DFT results

1. MgY4Te5 [I4/m], (001) facet, 9.1 Å slab: HSE06 (remark: doubtful: it includes the strain energy of another functional's geometry) surface energy 0.4 J/m2
2. CsRbTlSb [Imm2], (010) surface, 12.4 Å film: PET-OMat-S+D3(BJ) (machine-learned potential) surface energy 0.2 J/m2
3. YRhAl4Ge2 [R-3m], (11-20) facet, 4.1 Å slab: PET-OMAD-S (machine-learned potential) surface energy 1.3 J/m2
4. Rh2Au3Zn4 [P-3m1], (10-10) surface, 7.4 Å film: PBEsol surface energy 1.6 J/m2
5. Sr3YZn4 [P4/mmm], (110) facet, 13.2 Å slab: r2SCAN surface energy 0.7 J/m2
6. MgAg3In3 [R-3], (10-11) facet, 12.7 Å slab: HSE06 (remark: doubtful: it includes the strain energy of another functional's geometry) surface energy 0.8 J/m2
7. SrAgCrTe3 [P21/m], (010) facet, 4.2 Å slab: PBEsol surface energy 0.4 J/m2
8. BaPt2Sb2 [C2/m], (110) facet, 14.3 Å slab: HSE03 (remark: doubtful: it includes the strain energy of another functional's geometry) surface energy 0.6 J/m2
9. CdGeO3 [C2/c], (001) surface, 10.5 Å film: HSE06 surface energy 0.8 J/m2
10. ordered RbCl0.8I0.2 [C2/m], (100) facet, 13.6 Å slab: LAK (remark: doubtful: it includes the strain energy of another functional's geometry) surface energy 0.3 J/m2
11. Mo5Ag [P2/m], (100) facet, 5.3 Å slab: r2SCAN+SOC (remark: doubtful: it includes the strain energy of another functional's geometry) surface energy 2.7 J/m2
12. BaGa4 [I4/mmm], (100) facet, 6.8 Å slab: PBEsol surface energy 0.8 J/m2